Simulation summary

AlMoReO8 (space group Cm) was studied in r2SCAN, where its V/N equals 14 Å3/atom.